| Crystal | Case | Method | Remark | Result |
|---|---|---|---|---|
| adsorbed O₃ on bare amorphous InGaZnO₄ | adsorbed as the whole molecule, 0.86 per square nanometre | r2SCAN+rVV10 | the gap nearly closes, so it's sensitive to the cell and method; one small patch, and a learned potential made the glass | shortest O-Zn bond length between adsorbate and surface 2.03 Å; largest change in oxygen-oxygen bond length on adsorption 0.058 Å |
| EtOH adsorbed on fluorinated wurtzite ZnO(10-10), with 11.9 F per nm² | adsorbed as the whole molecule, 0.75 per square nanometre | r2SCAN+rVV10 | the surface is metastable, as it has a lower form | shortest O-Zn bond length between adsorbate and surface 2.01 Å; r_min(H···O), hydrogen bond O–H···O with adsorbate as H donor 1.63 Å; largest O-H bond length change, adsorbed minus free molecule 0.037 Å; largest C-O bond length change, adsorbed minus free molecule 0.027 Å |